Compound; Space group; System; Method; Remark; Defect formation energy [eV]
CdZn5SeTe5; Cm; neutral Se(i), vs. pure elements, 36 atoms/cell; r2SCAN meta-GGA; doubtful: it includes the strain energy of another functional's geometry; 1.29